Crystal	Case	Functional	Remark	Energy relative to the start at s = 0.04 Å [meV per 8-atom cell]	Energy relative to the start at s = 0.08 Å [meV per 8-atom cell]	Energy relative to the start at s = 0.12 Å [meV per 8-atom cell]	Energy relative to the start at s = 0.17 Å [meV per 8-atom cell]	Energy relative to the start at s = 0.22 Å [meV per 8-atom cell]
an NbOI2-type monolayer of NbOBr2	at +4% strain along the halogen-bridged axis with the other axis held, uniform polarization reversal at fixed lattice, s is the path length over all atoms	r2SCAN+rVV10	not checked against measurements	2.4	8.8	13.8	9.0	5.1